Crystal, Symmetry, Theory, me* [m0]
NaLi3Ga4S8, P-4, DFT (LDA), 0.31